Relaxed structures from a DFT study of the gas-phase abstraction MoCl4 + GeH3 → MoCl3 + GeH3Cl

They can include metastable forms and fragments. Learned potentials proposed many of the starting structures.

The products' complex (4 Cl, 1 Ge, 3 H and 1 Mo atoms, quartet), relaxed in ωB97X-D3(BJ):
9
pbc="F F F"
Mo 0.736 -0.265 1.746
Cl 2.553 0.06 0.431
Cl 1.453 -0.023 3.882
Cl -0.304 -1.625 -0.203
Cl -1.017 1.174 1.533
Ge -0.793 -0.015 -1.648
H -0.631 -0.741 -2.984
H -2.237 0.359 -1.345
H 0.239 1.074 -1.411

The reactants' complex (4 Cl, 1 Ge, 3 H and 1 Mo atoms, quartet), relaxed in ωB97X-D3(BJ):
9
pbc="F F F"
Mo -0.237 1.256 0.154
Cl 1.583 1.229 -1.165
Cl 0.108 0.533 2.255
Cl -2.116 0.491 -0.812
Cl -0.656 3.475 0.427
Ge 0.275 -1.457 -0.179
H -0.819 -2.167 0.618
H 1.679 -1.667 0.389
H 0.184 -1.694 -1.687
